SiO2/GaN stack with interfaces on the polar GaN faces, Si atom (bonded to 2 O at 1.57 to 1.67 Å, 1 N at 1.80 Å and 1 Si at 2.37 Å; 1.5 Å from the defect's centre; 1.0 Å into the amorphous SiO2 from the interface at the N face (000-1) of GaN) at an O vacancy (charge 0; 1.3 Å into the amorphous SiO2 from the interface at the N face (000-1) of GaN) in a stack by HSE (remark: one small model of the interface) → net charge on Si from ground-state IAO population analysis 1.25 e
HfO2 on Si(001), Si atom (bonded to 3 Si at 2.31 to 2.33 Å; 4.0 Å from the defect's centre; 4.5 Å into the Si from the interface) at a Si vacancy (charge -1; spin moment 1 μB; 4.6 Å into the Si from the interface) in a stack by HSE (remark: one small model of the interface; atoms move off their sites) → net charge on Si from ground-state IAO population analysis -0.06 e
HfO2/SiO2 on Si0.75Ge0.25(001) strained to Si, Si atom (bonded to 1 O at 1.61 Å, 1 F at 1.81 Å and 2 Si at 2.33 to 2.38 Å; bonded to the added F; 0.5 Å into the Si0.75Ge0.25 from the Si0.75Ge0.25/SiO2 interface at the channel's upper face) at an O vacancy with added F (charge +1; at the Si0.75Ge0.25/SiO2 interface at the channel's upper face) in a stack by HSE (remark: one small model of the interface; the alloy is an ordered stand-in) → net charge on Si from ground-state IAO population analysis 1.00 e
SiO2 on Si(001) under 1.5% biaxial tension, Si atom (bonded to 1 H at 1.68 Å and 4 Si at 2.35 to 2.51 Å; bonded to the added H; 7.8 Å into the Si from the other interface) at interstitial H (charge -1; 8.8 Å into the Si from the interface) in a stack by HSE (remark: one small model of the interface) → net charge on Si from ground-state IAO population analysis 0.08 e
Si4O5N2 on Si(001), Si atom (bonded to 1 H at 1.49 Å, 1 O at 1.63 Å and 2 Si at 2.32 to 2.36 Å; bonded to the added H; 1.1 Å into the Si from the interface) at a regular Si-Si bond with added 2 H (charge 0; 1.0 Å into the Si from the interface) in a stack by HSE (remark: one small model of the interface; a bond of the stack has broken) → net charge on Si from ground-state IAO population analysis 0.69 e
Al2O3/4H-SiC(0001) interface, Si atom (bonded to 1 H at 1.79 Å and 4 C at 1.90 to 1.95 Å; bonded to the added H; 5.8 Å into the 4H-SiC from the interface at the Si face (0001) of 4H-SiC) at interstitial H (charge -1; 5.2 Å into the 4H-SiC from the interface at the Si face (0001) of 4H-SiC) in a stack by HSE (remark: one small model of the interface) → net charge on Si from ground-state IAO population analysis 1.06 e
SiO2 on the (001) surface of Si0.75Ge0.25 constrained in plane to the silicon lattice, Si atom (bonded to 2 Si at 2.31 to 2.34 Å and 1 Ge at 2.44 Å; 0.0 Å from the defect's centre; 0.7 Å into the Si0.75Ge0.25 from the interface) at a Si dangling bond (backed by two Si and one Ge, a centre of the Pb family) (charge -1; 0.7 Å into the Si0.75Ge0.25 from the interface) in a stack by HSE (remark: one small model of the interface; the alloy is an ordered stand-in) → net charge on Si from ground-state IAO population analysis -0.28 e